First-principles data

1. In2Al2PAs3 (space group Pmm2): HSE06 hybrid DFT calculated widest gap in the density of states around E_F 1.679 eV, calculated HOMO-LUMO gap 1.679 eV
2. Sr₂Pd (space group I4/mmm), Au_Pd, 1 in 9: r2SCAN meta-GGA DOS within ~0.4 eV of E_F 0.621 states/eV per atom